First-principles data

[r2SCAN meta-GGA] TiSi2 (space group Fddd), Ni migration by the interstitial mechanism, axes a < b < c: Ni magnetic moment at the saddle point = 0.0 Bohr magnetons, saddle-point relaxation volume = 17.4 Å3, shortest Ni-Si interatomic distance at the saddle point = 2.09 Å, shortest Ni-Ti interatomic distance at the saddle point = 2.39 Å
[DFT-LDA] rutile TiO2 supercell (8 formula units) with 1 Nd and 1 Ta substituting for Ti atoms, lowest arrangement found, stress-free, space group P1, the ideal rutile cell's axes a ≤ b, single domain at 0 K and fixed strain (remark: the same calculation in r2SCAN+rVV10 missed its lab check; functionals give different forms of the rutile cell; a very soft mode makes the permittivity uncertain along one axis; functionals disagree over twofold along one direction; the cell is polar, so this may be a frozen ferroelectric's response; undoped rutile TiO2 comes out much too soft): ⟨εs⟩ = 102, a-axis static dielectric constant = 83.8, b-axis static k value = 107, static permittivity parallel to the c axis = 115
[PBE0-D3(BJ)/SMD//B3LYP-D4] aqueous cleavage of the Si-Cl bond of Si(SiH3)3-Cl (a cluster model of silicon after a halogen's etch) by HO2⁻ (keeping its O-O bond), 3 further explicit waters, etchant at 1 mol/L, associative path (remark: this method missed its lab check): free energy of the pre-reaction complex with respect to the isolated reactants at 25 °C = 40.4 kJ/mol, Gibbs free energy of the intermediate (adduct) relative to the separated reactants at 25 °C = 15.5 kJ/mol, ΔG(separated reactants → TS2) for Si–Cl bond cleavage with transfer of hydrogen at 25 °C = 22.8 kJ/mol, ΔG of the product complex vs. separated reactants (25 °C) = -53.0 kJ/mol
[HSE06-D3(BJ)//r2SCAN+rVV10] H/Si0.5Ge0.5(100)-(2×1) at a coverage of one H on each dimer atom, etch step (*Ge)2(*GeH)SiH + HF(g) → (*Ge)(*GeH)SiHF + *GeH (HF breaking the Si-Ge back bond), at the Si that starts bonded to H at 1.49, Ge at 2.38, Ge at 2.39 and Ge at 2.45 Å, whose 2.39 Å bond breaks, 1.22 nm² cell (remark: not checked against measurements; one random arrangement of the alloy): binding energy of the reactant to the surface (negative if bound) = -0.19 eV, E_rxn (product minus isolated reactants) = -0.31 eV
[RPBE on rescaled r2SCAN geometries] Cu (space group Fm-3m), S trapped at a vacancy, vacancies in equilibrium, under 1 bar of S2, if no compound forms (remark: not checked against measurements): log10 of the sulfur solubility (atoms per host atom) at 100 °C = -8.8, log10 of the sulfur solubility (atoms per host atom) at 400 °C = -6.5, log10 of the sulfur solubility (atoms per host atom) at 800 °C = -5.4
[r2SCAN+rVV10] amorphous HfO2 surface with an OH density of 6.7 nm⁻², bis(ethylcyclopentadienyl)ruthenium adsorbed on a full inhibitor layer of acetylacetone (enol) (bound by Hacac + OH* → C5H7O2* + H2O; 3.3 per nm²), less one molecule per cell,, 1.19 nm² cell (remark: not checked against measurements; crowded by its periodic images; one patch of a glass that a learned potential made): ΔE_ads for the molecularly adsorbed state (negative = stable) = -0.80 eV
[HISS] V_O near the a-SiO2/a-InGaZnO4 interface, model 2, 5.5 Å into the amorphous InGaZnO4 from interface 2, at a site bonded to 3 Ga + 1 In, Fermi level at the VBM of amorphous InGaZnO4, against O2 molecules (remark: one site in one model; not converged with the cell's size; a lower structure may be missing; not checked against measurements): formation energy for a defect charge of +2 = -3.36 eV
[transition-state theory on rev-vdW-DF2//r2SCAN+rVV10] wurtzite CoO(0001) with 5.7 bridging OH per nm² (a model of cobalt's native oxide), reaction [C4H9S]* + Hf(NMe2)4 → NMe2* + [C4H9S]Hf(NMe2)3 (Hf(NMe2)4 = tetrakis(dimethylamido)hafnium) at a full inhibitor layer of butanethiol (bound by BuSH + OH* → C4H9S* + H2O; 5.7 per nm²), 1.40 nm² cell, gas at 10 Pa (remark: not checked against measurements; from a constrained structure, not a true saddle; the final products' energy is unknown; this method nearly closes the oxide's gap; with estimated vibrations): log10(net TOF / s⁻¹) at 150 °C, without competing reactions = -101.3, log10(net TOF / s⁻¹) at 250 °C, without competing reactions = -82.9, log10(net TOF / s⁻¹) at 350 °C, without competing reactions = -70.5